With r2SCAN, we obtain for Mo-site Pb (Pb<sub>Mo</sub>) (next to 4 Mo and 4 W) in WMo<sub>2</sub> (C2/m, No. 12) (dopant: Pb, 6.25%) a DOS within ~0.4 eV of E<sub>F</sub> of 0.526 states/eV per atom.

Calculations on sulfur-site chlorine in Mg3SSeTe (#44) (1 in 5) with MACE-MPA-0 (machine-learned potential) yield a ΔE<sub>sub</sub> of 0.3 eV.